Computed values

the N dopant at the O site of amorphous In-Ga-O with cation ratio In:Ga = 1:1 (in place of an O atom that had two Ga neighbors at 1.90 and 1.92 Å and one In neighbor at 2.24 Å) was studied in r²SCAN (remark: a learned potential made the glass; not checked against measurements, and a related check on crystals missed; one site in one model; may include the glass's own relaxation; includes a lasting rearrangement of the glass), where its (+1/-1) defect level above the top of the valence band equals 0.94 eV.